Crystal  Space group  System  Method  Remark  Result
La2InSi2  Immm  -  HSE03+SOC  -  density of electronic states g(E) within roughly 0.2 eV on either side of the Fermi level 0.503 states/eV per atom
tetragonal Mg5Ni  P4/mmm, #123  -  r2SCAN  -  density of electronic states g(E) within roughly 0.2 eV on either side of the Fermi level 0.393 states/eV per atom
rhombohedral In2Au3P5  R3m, #160  -  MS-PBEl  -  density of electronic states g(E) within roughly 0.2 eV on either side of the Fermi level 0.510 states/eV per atom
trigonal Zr3NbAl2C2  P3m1, #156  -  PBEsol  -  density of electronic states g(E) within roughly 0.2 eV on either side of the Fermi level 0.376 states/eV per atom; Voigt–Reuss–Hill shear modulus 99.20 GPa; E_Hill 241.8 GPa; elastic stiffness constant C11 275.4 GPa; elastic stiffness constant C12 69.53 GPa; elastic stiffness constant C13 89.56 GPa
MoNi3  P63/mmc  -  HSE06  -  density of electronic states g(E) within roughly 0.2 eV on either side of the Fermi level 0.677 states/eV per atom
tetragonal Ti3Ge  I4/mmm, #139  -  MS2  -  density of electronic states g(E) within roughly 0.2 eV on either side of the Fermi level 0.890 states/eV per atom; average band velocity magnitude at E_F 2.656 10⁵ m/s
β-AuSe  -  uniaxial strain ∥ [001]: +1.5%, transverse dimensions constant  r2SCAN+D3(BJ)  -  density of electronic states g(E) within roughly 0.2 eV on either side of the Fermi level 0.044 states/eV per atom
cubic PtGaSi  F-43m, #216  -  r2SCAN  -  density of electronic states g(E) within roughly 0.2 eV on either side of the Fermi level 0.333 states/eV per atom; average band velocity magnitude at E_F 9.505 10⁵ m/s; unscreened plasma energy averaged over polarisation directions 7.281 eV; ⟨ρλ⟩ (orientational average) 9.807 10⁻¹⁶ Ω m²
W5Mo4  I4/mmm  at 10 GPa  WC  -  density of electronic states g(E) within roughly 0.2 eV on either side of the Fermi level 0.515 states/eV per atom
tetragonal Sr2TiNbO6  I4/m, #87  -  vdW-DF2  -  density of electronic states g(E) within roughly 0.2 eV on either side of the Fermi level 0.229 states/eV per atom
orthorhombic LaYRhPd  Amm2, #38  fixed LaYRhNi cell  r2SCAN+rVV10  -  density of electronic states g(E) within roughly 0.2 eV on either side of the Fermi level 0.551 states/eV per atom; average band velocity magnitude at E_F 4.977 10⁵ m/s
tetragonal Mo2NiSi2  P4/mbm, #127  -  r2SCAN+rVV10  -  density of electronic states g(E) within roughly 0.2 eV on either side of the Fermi level 0.526 states/eV per atom
orthorhombic TiNb2Co  Imm2, #44  -  r2SCAN  -  density of electronic states g(E) within roughly 0.2 eV on either side of the Fermi level 0.967 states/eV per atom; average band velocity magnitude at E_F 2.862 10⁵ m/s; spin polarization P close to the Fermi level 20.89 %; max. atomic spin moment m_s 1.522 μB
Sc2Ni2Si  Immm  -  HSE06  -  density of electronic states g(E) within roughly 0.2 eV on either side of the Fermi level 0.458 states/eV per atom
Sc2HfO2  Immm  -  r2SCAN  -  density of electronic states g(E) within roughly 0.2 eV on either side of the Fermi level 0.502 states/eV per atom
orthorhombic YRhC2  Amm2, #38  -1% [010] uniaxial strain  PBEsol  -  density of electronic states g(E) within roughly 0.2 eV on either side of the Fermi level 0.207 states/eV per atom; E_strained − E_unstrained 0.905 meV atom⁻¹; applied uniaxial stress (σ > 0 for tension) -2.261 GPa
ZrSi2-type HfGe2  -  +1.5% (001) biaxial strain  r2SCAN  -  density of electronic states g(E) within roughly 0.2 eV on either side of the Fermi level 0.283 states/eV per atom; E_strained − E_unstrained 5.055 meV atom⁻¹; average in-plane normal stress (+ tensile, − compressive) 2.938 GPa
orthorhombic Ga  Cmcm, #63  at a pressure of 12 GPa  mTASK  -  density of electronic states g(E) within roughly 0.2 eV on either side of the Fermi level 0.275 states/eV per atom
cubic Mo6PtRh  Pm-3, #200  -  WC  doubtful  density of electronic states g(E) within roughly 0.2 eV on either side of the Fermi level 1.115 states/eV per atom
Mg2NiCu  Fm-3m  -  LDA  -  density of electronic states g(E) within roughly 0.2 eV on either side of the Fermi level 0.400 states/eV per atom; average band velocity magnitude at E_F 8.182 10⁵ m/s
cubic GeSb  Fm-3m, #225  fixed AuSb cell  r2SCAN  -  density of electronic states g(E) within roughly 0.2 eV on either side of the Fermi level 0.431 states/eV per atom; unscreened plasma energy averaged over polarisation directions 11.06 eV; ⟨ρλ⟩ (orientational average) 6.488 10⁻¹⁶ Ω m²
tetragonal RhPb2  I4/mcm, #140  fixed RhSn2 cell  r2SCAN  -  density of electronic states g(E) within roughly 0.2 eV on either side of the Fermi level 0.428 states/eV per atom
tetragonal RhCu2Ga  P4/mmm, #123  +2% [110] uniaxial strain  HSE06  -  density of electronic states g(E) within roughly 0.2 eV on either side of the Fermi level 0.170 states/eV per atom; average band velocity magnitude at E_F 8.430 10⁵ m/s; E_strained − E_unstrained 3.814 meV atom⁻¹; applied uniaxial stress (σ > 0 for tension) 4.696 GPa
tetragonal CaLaS2  P4/mmm, #123  -  HSE06  -  density of electronic states g(E) within roughly 0.2 eV on either side of the Fermi level 0.271 states/eV per atom; average band velocity magnitude at E_F 8.724 10⁵ m/s